{"formula": "MnP-type IrSi", "case": "wavelength: 633, thickness: 10", "xc": "r²SCAN, for the best-conducting or the mean polarisation", "remark": "above a zero of ε1 at 1.56 eV that is too damped to count", "energy of the first plasmon for the polarisation of highest conductivity or averaged over polarisations [eV]": 23.51}